{"compound": "two-step (AB) thermal ALD of W on single-crystal W(110), A = WOCl4, B = NH3", "system": "doses: 10 Pa for 2 s then 100 Pa for 10 s, with 5 s purges", "method": "a mean-field microkinetic model on optB88-vdW//rev-vdW-DF2 (worse than guessing on published processes)", "remark": "this model missed its lab check; saturation is unsure, as dense layers rebuild the surface; no growth of W, with solid W2N favoured; that may be false, as this functional puts deposition too far uphill", "net W atom uptake per ALD cycle at 100 °C [atoms/nm²]": 0.00}